{"compound": "self-trapped holes (a peroxide at charge +2) in amorphous InGaZnO4 of low density (5.53 g/cm³)", "method": "DD-PBE0", "remark": "a learned potential made the glass; not checked against measurements, and a related check on crystals missed", "standard deviation over sites at the top of the valence band of the transition level (+2/0) [eV]": 0.23, "standard deviation over sites at the top of the valence band of the transition level above valence band (+2/0) [eV]": 0.22}